Computed values

When a Zn atom (bonded to 4 O; 2.84 Å from the defect) at interstitial H (charge -1; as a hydroxyl; nearest metals Zn at 2.4 Å, Zn at 2.5 Å, Zn at 2.7 Å, Zn at 2.8 Å and Zn at 2.8 Å) in amorphous In-Zn oxide (In:Zn = 1:5) is calculated with HSE06 on r2SCAN geometries (remark: such values missed their lab check; a learned potential made the glass; it may ionize in a larger cell; metals trap two of the electrons, and in HSE06 such forms are almost never as stable as charge +1), the ⁶⁷Zn C_Q is 15.7 MHz.
When a Zn atom (bonded to 5 O; to 4 O without the defect; 2.73 Å from the defect) at an O vacancy holding two H (charge +2; as one H on metal and a hydroxyl; the missing O was bonded to 1 In and 2 Zn; nearest metals Zn at 1.9 Å, Zn at 2.0 Å, In at 2.2 Å, Zn at 2.7 Å and Zn at 3.1 Å) in a-InGaZnO (In:Ga:Zn = 5:1:6) is calculated with r²SCAN (remark: such values missed their lab check; a learned potential made the glass), the ⁶⁷Zn C_Q is 15.4 MHz and the ηQ is 0.23.
When a Zn atom (bonded to 5 O; to 4 O without the defect; 3.44 Å from the defect) at interstitial H (charge -1; as H on metal; nearest metals Zn at 1.7 Å, In at 1.9 Å, Zn at 2.6 Å, In at 3.2 Å and In at 3.3 Å) in amorphous In-Ga-Zn oxide (In:Ga:Zn = 5:1:3) is calculated with r²SCAN (remark: such values missed their lab check; a learned potential made the glass; usually not the lowest form at this charge; includes a lasting rearrangement of the glass), the ⁶⁷Zn C_Q is -18.4 MHz and the ηQ is 0.65.
We ran r²SCAN on a Zn atom (bonded to 5 O at 2.00 to 2.23 Å) in amorphous indium-zinc oxide (1:2 In:Zn) (defect-free quenched configuration #4) (remark: such values missed their lab check; a learned potential made the glass) and found that its ⁶⁷Zn C_Q is 11.3 MHz and its ηQ is 0.67.
When a Zn atom (bonded to 4 O; 3.50 Å from the defect) at an O vacancy (charge 0; the missing O was bonded to 3 In; nearest metals In at 1.9 Å, In at 2.0 Å, In at 2.5 Å, Zn at 3.0 Å and Zn at 3.1 Å) in amorphous indium-zinc oxide (2:1 In:Zn) is calculated with HSE06 on r2SCAN geometries (remark: such values missed their lab check; a learned potential made the glass), the ⁶⁷Zn C_Q is -17.5 MHz.
We ran HSE06 on r2SCAN geometries on a Zn atom (bonded to 4 O; 3.08 Å from the defect) at an O vacancy holding one H (charge -1; as H on metal; the missing O was bonded to 2 In and 2 Zn; nearest metals Zn at 1.5 Å, In at 1.7 Å, Zn at 2.1 Å, In at 2.5 Å and In at 3.5 Å) in a-InGaZnO (In:Ga:Zn = 2:1:3) (remark: such values missed their lab check; a learned potential made the glass; it may ionize in a larger cell; metals trap two of the electrons, and in HSE06 such forms are almost never as stable as charge +1) and found that its ⁶⁷Zn C_Q is -22.3 MHz.
When a Zn atom (bonded to 3 O and 1 H; to 5 O without the defect; 1.91 Å from the defect) at an O vacancy holding one H (charge +1; as H on metal; the missing O was bonded to 2 Ga and 2 Zn; nearest metals Ga at 2.2 Å, Zn at 2.4 Å, Ga at 2.4 Å, Zn at 2.6 Å and Ga at 3.5 Å) in amorphous gallium-zinc oxide (2:1 Ga:Zn) is calculated with HSE06 on r2SCAN geometries (remark: such values missed their lab check; a learned potential made the glass), the ⁶⁷Zn C_Q is 28.7 MHz.
We ran r²SCAN on a Zn atom (bonded to 4 O at 1.91 to 2.02 Å) (the 3rd highest in coupling of 3 such) in a-InGaZnO (In:Ga:Zn = 2:1:2) (defect-free quenched configuration #6) (remark: such values missed their lab check; a learned potential made the glass) and found that its ⁶⁷Zn C_Q is -18.7 MHz and its ηQ is 0.62.
When a Zn atom (bonded to 4 O; 3.14 Å from the defect) at an O vacancy holding two H (charge 0; as two H on metals; the missing O was bonded to 4 Zn; nearest metals Zn at 1.7 Å, Zn at 2.0 Å, Zn at 2.5 Å, Zn at 3.1 Å and Zn at 3.4 Å) in amorphous In-Zn oxide (In:Zn = 1:3) is calculated with r²SCAN (remark: such values missed their lab check; a learned potential made the glass; includes a lasting rearrangement of the glass), the ⁶⁷Zn C_Q is -24.2 MHz and the ηQ is 0.16.
When a Zn atom (bonded to 4 O; 3.90 Å from the defect) at an O vacancy (charge +2; the missing O was bonded to 4 In; nearest metals In at 2.3 Å, In at 2.5 Å, In at 2.7 Å, In at 2.8 Å and Zn at 3.1 Å) in amorphous In-Zn oxide (In:Zn = 1:1) is calculated with LAK on r2SCAN geometries (remark: such values missed their lab check; a learned potential made the glass; includes a lasting rearrangement of the glass; the sign means little, as η is near 1), the ⁶⁷Zn C_Q is 13.0 MHz.
We ran HSE06 on r2SCAN geometries on a Zn atom (bonded to 4 O at 1.87 to 2.21 Å) in amorphous gallium-zinc oxide (1:1 Ga:Zn) (defect-free quenched configuration #7) (remark: such values missed their lab check; a learned potential made the glass) and found that its ⁶⁷Zn C_Q is 34.6 MHz.
We ran LAK on r2SCAN geometries on a Zn atom (bonded to 4 O; 3.65 Å from the defect) at interstitial H (charge +1; as a hydroxyl; nearest metals Ga at 2.4 Å, Zn at 2.5 Å, Zn at 2.6 Å, Zn at 2.8 Å and Ga at 2.9 Å) in amorphous gallium-zinc oxide (1:2 Ga:Zn) (remark: such values missed their lab check; a learned potential made the glass; includes a lasting rearrangement of the glass) and found that its ⁶⁷Zn C_Q is -22.1 MHz.
We ran LAK on r2SCAN geometries on a Zn atom (bonded to 4 O; 3.44 Å from the defect) at an O vacancy holding two H (charge +2; as one H on metal and a hydroxyl; the missing O was bonded to 1 Ga and 3 Zn; nearest metals Ga at 1.7 Å, Zn at 2.1 Å, Zn at 2.1 Å, Zn at 2.3 Å and Zn at 3.4 Å) in amorphous Ga-Zn oxide (Ga:Zn = 1:5) (remark: such values missed their lab check; a learned potential made the glass; the sign means little, as η is near 1) and found that its ⁶⁷Zn C_Q is -14.6 MHz.
We ran r²SCAN on a Zn atom (bonded to 4 O and 1 H; to 4 O without the defect; 1.70 Å from the defect) at an O vacancy holding two H (charge 0; as two H on metals; the missing O was bonded to 2 In, 1 Ga and 1 Zn; nearest metals In at 2.0 Å, In at 2.2 Å, Ga at 2.3 Å, Zn at 2.8 Å and Ga at 3.3 Å) in amorphous In-Ga-Zn oxide (In:Ga:Zn = 3:1:2) (remark: such values missed their lab check; a learned potential made the glass; includes a lasting rearrangement of the glass) and found that its ⁶⁷Zn C_Q is -13.3 MHz and its ηQ is 0.47.
When a Zn atom (bonded to 5 O; to 4 O without the defect; 2.70 Å from the defect) at interstitial H (charge -1; as H on metal; nearest metals Zn at 1.6 Å, In at 2.0 Å, Zn at 2.7 Å, Zn at 2.8 Å and Zn at 3.1 Å) in a-InGaZnO (In:Ga:Zn = 4:2:3) is calculated with LAK on r2SCAN geometries (remark: such values missed their lab check; a learned potential made the glass; usually not the lowest form at this charge; includes a lasting rearrangement of the glass), the ⁶⁷Zn C_Q is 20.1 MHz.
When a Zn atom (bonded to 5 O at 1.91 to 2.22 Å) in a-InGaZnO (In:Ga:Zn = 1:4:1) (defect-free quenched configuration #5) is calculated with r²SCAN (remark: such values missed their lab check; a learned potential made the glass), the ⁶⁷Zn C_Q is -14.6 MHz and the ηQ is 0.78.
When a Zn atom (bonded to 4 O at 1.94 to 2.02 Å) in a-InGaZnO (In:Ga:Zn = 1:3:6) (defect-free quenched configuration #5) is calculated with HSE06 on r2SCAN geometries (remark: such values missed their lab check; a learned potential made the glass), the ⁶⁷Zn C_Q is 18.6 MHz.
When a Zn atom (bonded to 3 O; to 4 O without the defect; 3.19 Å from the defect) at interstitial H (charge -1; as a hydroxyl; nearest metals Ga at 2.3 Å, In at 2.8 Å, In at 2.8 Å, In at 2.9 Å and Ga at 2.9 Å) in a-InGaZnO (In:Ga:Zn = 2:3:1) is calculated with r²SCAN (remark: such values missed their lab check; a learned potential made the glass; metals trap two of the electrons, and in HSE06 such forms are almost never as stable as charge +1; includes a lasting rearrangement of the glass), the ⁶⁷Zn C_Q is 7.7 MHz and the ηQ is 0.89.
We ran LAK on r2SCAN geometries on a Zn atom (bonded to 5 O; 2.62 Å from the defect) at an O vacancy with one H 3.7 Å away (charge -1; as H on metal; the missing O was bonded to 1 In, 1 Ga and 1 Zn; the metals nearest to the vacant site are In at 2.2 Å, In at 2.6 Å, Ga at 3.3 Å, Zn at 3.6 Å and Ga at 3.8 Å) in a-InGaZnO (In:Ga:Zn = 2:1:1) (remark: such values missed their lab check; a learned potential made the glass; it may ionize in a larger cell; metals trap two of the electrons, and in HSE06 such forms are almost never as stable as charge +1; includes a lasting rearrangement of the glass) and found that its ⁶⁷Zn C_Q is 22.7 MHz.
When a Zn atom (bonded to 4 O; 3.89 Å from the defect) at interstitial H (charge +1; as a hydroxyl; nearest metals Ga at 2.5 Å, In at 2.7 Å, Ga at 2.9 Å, In at 3.1 Å and Zn at 3.1 Å) in amorphous InGaZnO4 quenched at 3 K/ps is calculated with HSE06 on r2SCAN geometries (remark: such values missed their lab check; a learned potential made the glass), the ⁶⁷Zn C_Q is 13.7 MHz.
When a Zn atom (bonded to 4 O at 1.93 to 2.00 Å) in a-InGaZnO (In:Ga:Zn = 1:3:2) (defect-free quenched configuration #6) is calculated with r²SCAN (remark: such values missed their lab check; a learned potential made the glass), the ⁶⁷Zn C_Q is 22.0 MHz and the ηQ is 0.59.
We ran r²SCAN on a Zn atom (bonded to 4 O; 3.39 Å from the defect) at interstitial H (charge -1; as H on metal; nearest metals In at 1.8 Å, Ga at 2.0 Å, Zn at 2.0 Å, Ga at 2.8 Å and Ga at 3.1 Å) in amorphous In-Ga-Zn oxide (In:Ga:Zn = 3:2:1) (remark: such values missed their lab check; a learned potential made the glass; usually not the lowest form at this charge) and found that its ⁶⁷Zn C_Q is 32.8 MHz and its ηQ is 0.82.
We ran HSE06 on r2SCAN geometries on a Zn atom (bonded to 4 O; 3.40 Å from the defect) at an O vacancy (charge +2; the missing O was bonded to 1 In and 2 Zn; nearest metals Zn at 1.9 Å, Zn at 2.2 Å, Zn at 2.6 Å, In at 3.0 Å and In at 3.4 Å) in a-InGaZnO (In:Ga:Zn = 1:1:4) (remark: such values missed their lab check; a learned potential made the glass; the sign means little, as η is near 1) and found that its ⁶⁷Zn C_Q is -16.6 MHz.
We ran LAK on r2SCAN geometries on a Zn atom (bonded to 5 O; 2.59 Å from the defect) at interstitial H (charge -1; as a hydroxyl; nearest metals In at 2.3 Å, Zn at 2.3 Å, Zn at 2.6 Å, In at 2.7 Å and In at 2.8 Å) in a-InGaZnO (In:Ga:Zn = 3:1:1) (remark: such values missed their lab check; a learned potential made the glass; it may ionize in a larger cell; metals trap two of the electrons, and in HSE06 such forms are almost never as stable as charge +1) and found that its ⁶⁷Zn C_Q is -19.6 MHz.